DFT results

- Y2LuScS6 (space group C2/m, No. 12): AM05 (remark: doubtful: it includes the strain energy of another functional's geometry) energy of mixing ΔE_mix (reference states: YLuS3 and YScS3, both in space group Cmcm) 1.648 meV/atom